Compound & System & Method & Remark & Vertical transition level relative to the valence band maximum of GaN, q = +1 → 0 [eV] & Reorganization energy in the final charge state, q = +1 → 0 [eV] & Vertical transition level relative to the valence band maximum of GaN, q = 0 → +1 [eV] & Reorganization energy in the final charge state, q = 0 → +1 [eV] & Offset ΔQ of the potential energy minima in the configuration coordinate diagram, +1/0 [amu^½ Å] \\
\hline
V_N near the SiO$_{2}$/GaN(1-100) interface & 3.4 Å into the GaN from interface 2, at a site bonded to 4 Ga & DFT-HSE06 & one site in one model; this method missed its lab check & 3.76 & 0.82 & 2.08 & 0.86 & 4.3 \\